DFT results

Task: estimate the GAM result for ordered In0.6Ga0.4As0.4P0.6 (space group R3m, rhombohedral).
Answer: wavenumber of the lowest-lying optical phonon at the Brillouin zone centre (negative if imaginary) 38.07 1/cm

Task: estimate the AM05 result for AgNi4 (space group R-3m, rhombohedral).
Answer: DOS near EF (about ±0.2 eV) 1.525 states/eV per atom, spin polarisation in the vicinity of the Fermi level -76.06 % and maximum site-projected spin moment 0.656 μ_B